ScC3N5 (#44) by r2SCAN+rVV10 -> magnetic moment 0.00 Bohr magnetons per atom
TlCu2AsS4 (I-42m) by r2SCAN+rVV10 -> magnetic moment 0.00 Bohr magnetons per atom
NbTaGe2As6 (#10) by r2SCAN+rVV10 -> magnetic moment 0.00 Bohr magnetons per atom
L21 HfCo2Si by r2SCAN -> magnetic moment 0.50 Bohr magnetons per atom
Bi2B9S9 (P2/m) by r2SCAN+rVV10 -> magnetic moment 0.00 Bohr magnetons per atom
GaAgAu2 (#194) by r2SCAN -> magnetic moment 0.00 Bohr magnetons per atom
AlReO4 (C2/m) by HSE06 -> magnetic moment 0.00 Bohr magnetons per atom
MnMo (#67) by r2SCAN -> magnetic moment 0.00 Bohr magnetons per atom